| Compound | Case | Theory | Remark | Result |
|---|---|---|---|---|
| pristine GaAs(001) c(4×4)β | reaction Sb(CH3)3(g) → Sb(CH3)2* + CH3* (dissociative adsorption) at the two atoms of one dimer (bare As and bare As), middle dimer in its block, cell area 1.28 nm² | rev-vdW-DF2//r2SCAN+rVV10 | r2SCAN+rVV10 missed its lab check on barriers; one fragment hasn't reached its own site | barrier height referenced to the adsorbed state 2.14 eV; energy of the transition state above the separated reactants 1.71 eV; overall activation energy, largest rise from any state to a later one 2.14 eV |
| α-Al₂O₃(0001), hydroxylated, 15.3 bridging OH groups/nm² | reaction Fe(CO)5 → Fe(CO)4* + CO (neutral ligand's displacement), periodic surface cell, 1.37 nm² | r2SCAN+rVV10 | not checked against measurements | barrier height referenced to the adsorbed state 1.84 eV; energy of the transition state above the separated reactants 1.25 eV; reverse barrier height with respect to the products in their adsorbed state 0.81 eV; E_a,overall incl. desorption (largest energy increase from any state to a later one) 1.84 eV |
| clean GaN(000-1)-(2×2) surface with Ga adatoms | reaction NH2N(CH3)2(g) → NH2* + N(CH3)2* (dissociative adsorption; NH2 goes to the N rest atom and N(CH3)2 to the Ga adatom) at an adatom and the nearest rest atom (bare Ga and bare N), periodic surface cell, 1.05 nm² | HSE06-D3(BJ)//r2SCAN+rVV10 | r2SCAN+rVV10 missed its lab check on barriers | barrier height referenced to the adsorbed state 1.80 eV; energy of the transition state above the separated reactants -0.35 eV; reverse barrier 2.45 eV |
| a-In₂O₃ | reaction In-O + H2S → In-SH + H-O of one molecule with one In-O bond, one typical reaction site, bond length 2.1 Å, first shell of the attacked In: 5 O, of the leaving O: 4 In at 99°, 106° and 126° to the bond | rev-vdW-DF2 on r2SCAN+rVV10 geometries | barely checked against measurements; a learned potential made the glass; other bonds change too; probably about 0.2 eV too low, to judge by coupled cluster on molecules; the search is unsure in glasses with a metal | activation barrier ΔE‡ referenced to the molecule's most stable precursor state at the bond 0.17 eV |
| OH-terminated amorphous InGaZnO₄ (6.9 OH nm⁻²) | reaction O-H* + O-TaCl4* → (O)2TaCl3* + HCl (later ligand exchange; following O-H* + TaCl5 → O-TaCl4* + HCl; the grafted Ta is bonded to one O and one OH of the surface), slab area 1.16 nm² per cell | HSE06-D3(BJ)//r2SCAN+rVV10 | r2SCAN+rVV10 missed its lab check on barriers; a lower path may exist; one patch of a glass that a learned potential made | E_a 0.81 eV; back-reaction barrier from the surface-bound products 0.17 eV; overall ΔE‡ including the desorption step (greatest rise from any state to any that follows it) 0.88 eV |
| amorphous SiO₂ surface with an OH density of 4.1 nm⁻² | etch step (*O)3SiF + HF(g) → (*O)2SiF2 + *OH (HF breaking the Si-O back bond), bonded neighbors of one Si in the initial state: F (1.59 Å), O (1.60 Å), O (1.63 Å), O (1.63 Å), lateral cell area 1.45 nm² | ωB97M-V//r2SCAN+rVV10 with a CCSD(T) cluster correction | r2SCAN+rVV10 missed its lab check on barriers; one patch of a glass that a learned potential made; one site of one small amorphous model; the reference surface relaxed to a lower form; the surface is metastable, as it has a lower form | E(TS) − E(adsorbed state) 1.44 eV |
| otherwise passivated Si(001)-(2×1):Cl surface | reaction B(CH3)3(g) → B(CH3)2* + CH3* (dissociative adsorption) at the two atoms of one dimer (bare Si and bare Si), slab area 2.36 nm² per cell | r2SCAN+rVV10 | this method missed its lab check on barriers | E_act (adsorbed reactants → TS) 0.09 eV; ΔE_TS (vs. separated reactants) -0.28 eV; reverse barrier 2.01 eV; overall activation energy (maximum energy increase from any state to any later state) 0.09 eV |
| Si(001)-2×1 with H termination | reaction GeH3(g) + H* → GeH4(g) (abstraction by a radical) at a surface Ge atom next to Si, slab area 2.36 nm² per cell | RPBE//r2SCAN+rVV10 | r2SCAN+rVV10 missed its lab check on barriers; a barrierless path may exist | E_act (adsorbed reactants → TS) 0.01 eV; ΔE_TS (vs. separated reactants) 0.13 eV; back-reaction barrier from the surface-bound products 0.63 eV; overall ΔE‡ including the desorption step (greatest rise from any state to any that follows it) 0.13 eV |
| (0001) face of beta-Si₃N₄ carrying 6.0 NH₂ and 6.0 NH groups per square nanometer | etch step (*N)Si(OH)3 + H2O(g) → *NH + Si(OH)4(g) (H2O breaking the last Si-N back bond, with a neighbouring group of the surface as the proton's relay; once the site has reacted with 2 H2O), supercell cross-section 1.50 nm² | HSE06-D3(BJ)//r2SCAN+rVV10 | r2SCAN+rVV10 missed its lab check on barriers; a lower path may exist | E_act (adsorbed reactants → TS) 1.86 eV; ΔE_TS vs. isolated reactants 1.27 eV; energy barrier for the back reaction from the adsorbed product complex 2.41 eV |
| GaP(110), otherwise clean | reaction CH3* + H* → CH4(g) (recombinative desorption) at two top atoms that face each other across a trough (Ga-CH3 and P-H), slab area 1.25 nm² per cell | RPBE//r2SCAN+rVV10 | r2SCAN+rVV10 missed its lab check on barriers | E_a 1.34 eV; back-reaction barrier from the surface-bound products 1.97 eV |
| MgF₂(110) surface | ligand transfer F* + SiBr4 → Br* + SiFBr3, which hands Br to a top Mg atom (originally bonded to 5 F), 1.58 nm^2 surface supercell | RPBE//r2SCAN+rVV10 | r2SCAN+rVV10 missed its lab check on barriers | E(TS) − E(adsorbed state) 0.80 eV; ΔE_TS (relative to the separated reactants) 1.05 eV; energy barrier of the back reaction from the adsorbed products 0.23 eV |
| bare MgO(100) surface | reaction TiCl4 → TiCl3* + Cl* (dissociative adsorption), periodic surface cell, 1.41 nm² | RPBE//r2SCAN+rVV10 | r2SCAN+rVV10 missed its lab check on barriers; the saddle covers only part of the step | barrier height referenced to the adsorbed state 0.61 eV; energy of the transition state above the separated reactants -0.09 eV |
| H/Ge(111) at a coverage of one H on every top-layer Ge atom | etch step (*Ge)GeBr3 + HCl(g) → *GeH + GeBr3Cl(g) (HCl breaking the last Ge-Ge back bond), supercell cross-section 1.25 nm² | RPBE//r2SCAN+rVV10 | r2SCAN+rVV10 missed its lab check on barriers; a barrierless path may exist | E_act (adsorbed reactants → TS) 2.25 eV; ΔE_TS vs. isolated reactants 2.31 eV; energy barrier for the back reaction from the adsorbed product complex 2.29 eV; effective activation energy E_a,eff (largest rise from any state to any subsequent state, desorption included) 2.31 eV |
| bare TiN(100) surface | reaction Ta(NMe2)5 → Ta(NMe2)4* + NMe2* (dissociative adsorption), periodic surface cell, 1.16 nm² | RPBE//r2SCAN+rVV10 | r2SCAN+rVV10 missed its lab check on barriers; crowded by its periodic images; its electronic state is in doubt; the path was followed in a higher electronic state | barrier height referenced to the adsorbed state 0.49 eV; energy of the transition state above the separated reactants 2.82 eV; reverse barrier 0.13 eV; overall activation energy, largest rise from any state to a later one 2.82 eV |
| bare InP(110) surface | reaction H2 → H* + H* (dissociative adsorption), periodic surface cell, 1.47 nm² | ωB97M-V//r2SCAN+rVV10 | r2SCAN+rVV10 missed its lab check on barriers | barrier height referenced to the adsorbed state 1.70 eV; energy of the transition state above the separated reactants 1.58 eV; reverse barrier 1.50 eV; overall activation energy, largest rise from any state to a later one 1.70 eV |
| bare (110) surface of GaSb | etch step CH3F(g) → CH3 (on 1 Sb) + F (on 1 Ga) (CH3F breaking its C-F bond), supercell cross-section 1.58 nm² | HSE06-D3(BJ)//r2SCAN+rVV10 | not checked against measurements | E_act (adsorbed reactants → TS) 0.74 eV; ΔE_TS vs. isolated reactants 0.38 eV; reverse barrier 1.71 eV; overall activation energy (maximum energy increase from any state to any subsequent state) 0.74 eV |